{"formula": "Ca2Cu3Al", "sg": "P63/mmc", "xc": "DFT (r2SCAN)", "Cu NQCC (absolute value) [MHz]": 11.2, "highest ν_NQR(Cu) [MHz]": 6.22}
{"formula": "SrCaIr4", "sg": "F-43m", "xc": "hybrid DFT (HSE06)", "theoretical VBM–CBM gap [eV]": 0.00}
{"formula": "monoclinic C₃H₆O₂", "sg": "P2₁/c, monoclinic", "xc": "r²SCAN+rVV10", "number of 2p electrons per carbon atom in filled states": 2.8, "occupied C 2p band centre relative to the VBM [eV]": -3.74, "number of 1s electrons per hydrogen atom in filled states": 0.7, "occupied H 1s band centre relative to the VBM [eV]": -4.25, "number of 2p electrons per oxygen atom in filled states": 4.7, "occupied O 2p band centre relative to the VBM [eV]": -3.29}
{"formula": "tetragonal CrSnF₄", "sg": "I4₁md, tetragonal", "xc": "r²SCAN+U", "Vzz at the Cr nucleus [×10²¹ V/m²]": 8.35, "EFG asymmetry (Cr)": 0.03, "Cr NQCC (absolute value) [MHz]": 30.3, "highest ν_NQR(Cr) [MHz]": 15.1, "Vzz at the Sn nucleus [×10²¹ V/m²]": 6.65, "EFG asymmetry (Sn)": 0.96}